{"formula": "Cr1 Li2 O8 P2", "sg": "Cc", "xc": "r²SCAN+U", "n(Cr 3d) per atom summed over filled states": 3.9, "occupied Cr 3d band center relative to the valence band maximum [eV]": -3.42, "n(P 3p) per atom summed over filled states": 1.0, "occupied P 3p band center relative to the valence band maximum [eV]": -5.50, "n(O 2p) per atom summed over filled states": 5.0, "occupied O 2p band center relative to the valence band maximum [eV]": -3.30}